* O-covered Mo(110) (0.50 ML, threefold sites, 2×1), S atom (bonded to H and C, and to Mo of the surface) of intact adsorbed PhSH, at a coverage of 0.89/nm²: PBEsol ΔSCF on r2SCAN+rVV10 geometries (remark: its lab check passed, but had no case like this) core-level S 2p3/2 binding energy (from the Fermi level, calibrated to one measured line) 163.87 eV
* (2×2)-O/Ru(0001) (0.25 ML, hcp hollow), S atom (bonded to H and C, and to Ru of the surface; donating an H bond to O) of intact adsorbed PhSH, at a coverage of 0.99/nm²: RPBE ΔSCF on r2SCAN+rVV10 geometries (remark: its lab check passed, but had no case like this; at best metastable, as a reacted form is lower) core-level S 2p3/2 binding energy (from the Fermi level, calibrated to one measured line) 163.55 eV